Calculated properties

crystal  functional  remark  bond dissociation energy at 0 K [eV]
ZrHF → ZrH + F (gas phase)  B2GP-PLYP-D3(BJ)//ωB97X-D3(BJ)  not checked against measurements; a ground state's spin is unsure  6.82